First-principles data

When Ti incorporated on the Nb sublattice (TiNb) in trigonal Ca$_3$Al$_3$NbSi$_2$O$_{14}$ in P321 is calculated with r2SCAN with HSE06 band edges (remark: further charges may be stable), the luminescence band width at room temperature for capture of an electron by the defect with charge 0 is 0.77 eV.